{"compound": "Ti3HfCP3", "space_group": "R3m", "system": "-1.5% uniaxial strain along [0001]", "method": "PET-OMat-S (machine-learned potential)", "E(ε) − E(0) [meV atom⁻¹]": 1.827, "uniaxial stress σ (positive in tension) [GPa]": -2.558}